Calculated properties

crystal & system & functional & remark & ¹¹⁵In quadrupole coupling C_Q (eQV_zz/h) [MHz] & electric field gradient asymmetry parameter \\
\hline
amorphous In-Ga-Zn oxide (In:Ga:Zn = 2:1:1) & In atom (with a share of the trapped electrons; neighbours O at 2.14, 2.21, 2.25 and 2.40 Å; nearest metal Ga at 2.89 Å; 1.68 Å from the defect) at an O vacancy (charge 0; the missing O was bonded to 2 In and 1 Ga; nearest metals Ga at 1.6 Å, In at 1.7 Å, In at 2.2 Å, Zn at 3.8 Å and In at 3.9 Å) & LAK on r2SCAN geometries & such values missed their lab check, which had only other elements; a learned potential made the glass & -299 & 0.07 \\